Computed values

Calculations on Sc6GeTe3S2 (space group C2) with DFT (r2SCAN) yield a density of states within about 0.4 eV of the Fermi level of 0.488 states/eV per atom, a shear modulus (Hill average) of 44.10 GPa, a Young's modulus (Hill average) of 110.3 GPa, an energy of mixing from Sc6GeS5 and Sc6GeTe5 in the C2/m structure of 53.56 meV/atom, a Poisson's ratio (Hill average) of 0.250 and a longitudinal speed of sound in a polycrystal of 5.181 km/s.
With r2SCAN+SOC, we obtain for the (110) surface of RhPt (space group I41/amd) (9.5 Å film) a work function of 5.0 eV.
Calculations on Zr₂VCo₃ (space group R3̄m, No. 166) with DFT-PBEsol yield a density of states within about 0.4 eV of the Fermi level of 1.039 states/eV per atom.
Calculations on Li₂PbS₂Se (space group Cmc2₁, No. 36) with LAK yield a formation energy of -0.9 eV/atom.
With DFT-PBEsol, we obtain for TiPdGe (space group P6₃mc, No. 186) an elastic constant C33 of 167.9 GPa, an elastic constant C44 of 58.50 GPa, a Poisson's ratio (Hill average) of 0.328, a longitudinal speed of sound in a polycrystal of 5.317 km/s, a transverse speed of sound in a polycrystal of 2.688 km/s and an elastic Debye temperature of 359.2 K.
With DFT-PBEsol, we obtain for phosphorus substituting for germanium in Sr₄GeTeI₂ (space group P2/m, No. 10) (site fraction 1/4) a substitution energy of -1.5 eV.
With HSE12s, we obtain for the (100) surface plane of Nb₆PtGa (space group I4/mmm, No. 139) (film 11.9 angstroms in thickness) a work function of 4.6 eV.
Calculations on Al₃N₂As (space group P6₃mc, No. 186) with rev-vdW-DF2 yield a density of states within about 0.4 eV of the Fermi level of 0.117 states/eV per atom.
Calculations on a neutral Cd vacancy (next to 2 S and 2 Se) in Cd4SSe3 (space group Amm2) (32-atom cell, from the pure elements) with hybrid DFT (HSE06) (remark: doubtful: it includes the strain energy of another functional's geometry) yield a formation energy of 4.7 eV.
With PET-OMat-S (machine-learned potential), we obtain for yttrium substituting for scandium in ScTiCo₂ (space group P4/mmm, No. 123) (site fraction 1/8) a substitution energy of 0.8 eV.
Calculations on the (100) surface plane of Ta₃Mo₈ (space group C2/m, No. 12) (film 11.3 angstroms in thickness) with hybrid DFT (HSE06) (remark: doubtful: it includes the strain energy of another functional's geometry) yield a surface energy of 3.8 J/m2.
Calculations on the (110) surface plane of Ba₈Pt₃Pd₂ (space group C2/m, No. 12) (film 22.9 angstroms in thickness) with HISS (remark: doubtful: the differences between the cells may be largely numerical noise or rounding) yield a work function of 2.2 eV.